Q: What does AFQMC give for indium(I) chloride (InCl) in Fm-3m, cubic?
A: The E_coh is 2.939 eV/atom.
In experiments on InCl (P213), the cohesive energy is 2.95 eV per atom.